DFT results

At the PBEsol ΔSCF on r2SCAN geometries level, Rh on Mg's site in MgO [Fm-3m] (charge +1, atom: Mg with 6 O at 2.07 to 2.15 Å, 4.2 Å from the defect) (remark: such values missed their lab check, which had only other elements; the frozen core may make Mg's shifts 10 to 20% too large) shows a Mg 2p XPS chemical shift relative to the defect-free host of 0.42 eV.